crystal	space group	functional	remark	result
AlHf6P2	Pnma, orthorhombic	r²SCAN+rVV10	-	V/N 18.6 Å^3/atom
Mn3SnB	Pm-3m	r2SCAN	-	ρ 6.75 g cm⁻³; E_coh 3.95 eV per atom; density of states at the Fermi level 0.48 per eV per atom
VGa2CoTe6	R-3m, rhombohedral	r²SCAN+rVV10	-	maximum local moment m_max 2.36 μB; magnetization 0.00 T; magnitude of the spin polarisation P at the Fermi energy 0.00 %; energy change from FM to the most stable non-FM ordering -27.1 meV per magnetic atom
Rh3ScGe	Pnma, orthorhombic	r2SCAN	-	V/N 15.2 Å^3/atom
Fe6MoTi2	P-3m1, trigonal	r2SCAN	-	calculated bandgap energy 0.00 eV
In2GdO4	P-3m1, trigonal	r2SCAN	-	calculated bandgap energy 0.00 eV
Sc3AsO6	P21/c, monoclinic	r²SCAN+rVV10	-	ΔEf -3.23 eV per atom
PbHgCs2	Cmcm, orthorhombic	HSE06	-	calculated Eg^dir 0.71 eV; calculated energy gap including spin-orbit interaction 0.77 eV
ScMnMgO4	R3m, rhombohedral	r2SCAN	the magnetic order is undecided	maximum local moment m_max 3.09 μB; magnetization 0.00 T
NiTiSiO5	P1	r²SCAN+U	-	maximum local moment m_max 1.69 μB; magnetization 0.00 T; energy change from FM to the most stable non-FM ordering -2 meV per magnetic atom
Zn5N3	P-3m1, trigonal	r2SCAN	-	ρ 5.83 g cm⁻³; decomposition energy (negative if stable) 34 meV/atom; E_coh 2.71 eV per atom; density of states at the Fermi level 0.15 per eV per atom
V4In2MnCu2O16	C2/m, monoclinic	r²SCAN+U	the magnetic order is undecided	magnetization M 0.12 Bohr magnetons per atom
Bi2SiTe5	P1, triclinic	r²SCAN+rVV10	-	ρ 6.60 g cm⁻³; decomposition energy (negative if stable) 18 meV/atom; E_coh 3.01 eV per atom
WSe3	P1	r²SCAN+rVV10	-	ΔEf -0.44 eV per atom
Li2Ba2O3	I4/mmm	r2SCAN	-	V/N 17.2 Å^3/atom
Al2MgSiN4	Pc, monoclinic	r2SCAN	-	V/N 10.5 Å^3/atom